Calculated properties

1. junction in Si obtained by diffusing P from a 20 nm surface layer at 1×10²¹ cm⁻³ into a substrate with 1×10¹⁸ cm⁻³ B for 0.0054 s at 1250 °C with 0.6 times as many interstitials: PBEsol drive-in 8.46 nm, sheet resistance 203 Ω/sq, slope at the junction 0.896 nm/decade, active dopant at the surface 42.6 10¹⁹ cm⁻³
2. indium-doped silicon (1×10¹⁸ cm⁻³) topped by 20 nm doped with arsenic to 4.6×10²⁰ cm⁻³, after a drive-in of 0.024 s at 1200 °C: PBEsol drive-in 2.97 nm, sheet resistance 307 Ω/sq, slope at the junction 0.439 nm/decade, active dopant at the surface 19.5 10¹⁹ cm⁻³